[r2SCAN ΔSCF on r2SCAN+rVV10 geometries] dehydrated a-SiO2 surface carrying free OH groups (1.4 per nm²) alongside strained, exposed Si atoms, C atom (bonded to 3 H and C) of intact adsorbed BuSH, coverage 0.69 per nm² (remark: not checked against measurements; one small patch, and a learned potential made the glass; the surface is metastable, as it has a lower form): core-level C 1s binding-energy shift (relative to C bonded to 3 H and C in gaseous BuSH) = -0.37 eV, initial-state part of the C 1s shift (relative to C bonded to 3 H and C in gaseous BuSH) = 0.40 eV, final-state (screening) part of the C 1s shift (relative to C bonded to 3 H and C in gaseous BuSH) = -0.77 eV